First-principles data

## Pd3Se4 in No. 12, -1% strain applied along the [100] axis
PBEsol results
volume: 19 A^3/atom

## Al4Cu2Ag in No. 166, at 8 GPa
r2SCAN results
volume: 14 A^3/atom